PbZn5Te6 (space group P3m1, No. 156) was studied in DFT (r2SCAN), where its reciprocal of the direction-averaged inverse hole effective mass equals 0.352 mₑ.
MgCd7S4Se4 (space group P3m1, No. 156) was studied in DFT-PBEsol, where its reciprocal of the direction-averaged inverse hole effective mass equals 0.297 mₑ.